[ωB97M-V/SMD//B3LYP-D4] second TS in the Si-N bond-breaking reaction of the SiCN model cluster Si(OH)₃-NHSi(CH₃)₃ with OH⁻(aq), 3 further explicit waters, etchant at 1 mol/L, associative path; at this point: H transfer: Wiberg bond index of the Si–N bond to the leaving group = 0.53, partial charge on the central Si from IAO population analysis = 1.82 e, partial charge on the leaving nitrogen from intrinsic atomic orbital analysis = -1.05 e